First-principles data

Task: estimate the r2SCAN+rVV10 result for a-As–Te–S (35 at.% As, 53 at.% Te and 12 at.% S) (remark: a learned potential made the glass).
Answer: harmonic vibrational heat capacity per unit mass at 500 K 0.251 kJ/(kg K) and harmonic vibrational heat capacity per unit mass at 600 K 0.253 kJ/(kg K)

Task: estimate the r2SCAN+rVV10 result for a-BiGaPbOx (Bi:Ga:Pb = 68:22:10) (remark: a learned potential made the glass).
Answer: harmonic vibrational heat capacity per unit mass at 500 K 0.281 kJ/(kg K) and harmonic vibrational heat capacity per unit mass at 600 K 0.288 kJ/(kg K)

Task: estimate the r²SCAN result for amorphous Fe–Co–Si–B alloy (48 at.% Fe, 22 at.% Co, 19 at.% Si and 11 at.% B) (remark: a learned potential made the glass).
Answer: harmonic vibrational heat capacity per unit mass at 100 K 0.237 kJ/(kg K), harmonic vibrational heat capacity per unit mass at 150 K 0.341 kJ/(kg K), harmonic vibrational heat capacity per unit mass at 200 K 0.404 kJ/(kg K), harmonic vibrational heat capacity per unit mass at 250 K 0.443 kJ/(kg K), harmonic vibrational heat capacity per unit mass at 300 K 0.468 kJ/(kg K) and harmonic vibrational heat capacity per unit mass at 400 K 0.497 kJ/(kg K)

Q: What does r²SCAN give for amorphous Zr–Fe alloy (76 at.% Zr and 24 at.% Fe) (remark: a learned potential made the glass)?
A: The harmonic vibrational heat capacity per unit mass at 500 K is 0.297 kJ/(kg K) and the harmonic vibrational heat capacity per unit mass at 600 K is 0.299 kJ/(kg K).

Task: estimate the r2SCAN+rVV10 result for amorphous Si62B27Ca11 oxynitride with 19% N (remark: a learned potential made the glass).
Answer: harmonic vibrational heat capacity per unit mass at 100 K 0.267 kJ/(kg K), harmonic vibrational heat capacity per unit mass at 150 K 0.419 kJ/(kg K), harmonic vibrational heat capacity per unit mass at 200 K 0.550 kJ/(kg K), harmonic vibrational heat capacity per unit mass at 250 K 0.661 kJ/(kg K), harmonic vibrational heat capacity per unit mass at 300 K 0.755 kJ/(kg K) and harmonic vibrational heat capacity per unit mass at 400 K 0.901 kJ/(kg K)

Task: estimate the r2SCAN+rVV10 result for amorphous Si66Mg26La8 oxide (remark: a learned potential made the glass).
Answer: harmonic vibrational heat capacity per unit mass at 500 K 0.865 kJ/(kg K) and harmonic vibrational heat capacity per unit mass at 600 K 0.915 kJ/(kg K)

Q: What does r2SCAN+rVV10 give for a-As–Te–S (5 at.% As, 45 at.% Te and 50 at.% S) (remark: a learned potential made the glass)?
A: The harmonic vibrational heat capacity per unit mass at 100 K is 0.220 kJ/(kg K), the harmonic vibrational heat capacity per unit mass at 150 K is 0.260 kJ/(kg K), the harmonic vibrational heat capacity per unit mass at 200 K is 0.281 kJ/(kg K), the harmonic vibrational heat capacity per unit mass at 250 K is 0.294 kJ/(kg K), the harmonic vibrational heat capacity per unit mass at 300 K is 0.302 kJ/(kg K) and the harmonic vibrational heat capacity per unit mass at 400 K is 0.310 kJ/(kg K).

Task: estimate the r2SCAN+rVV10 result for a-Ge–Sb–Te (20 at.% Ge, 13 at.% Sb and 67 at.% Te) (remark: a learned potential made the glass).
Answer: harmonic vibrational heat capacity per unit mass at 500 K 0.213 kJ/(kg K) and harmonic vibrational heat capacity per unit mass at 600 K 0.214 kJ/(kg K)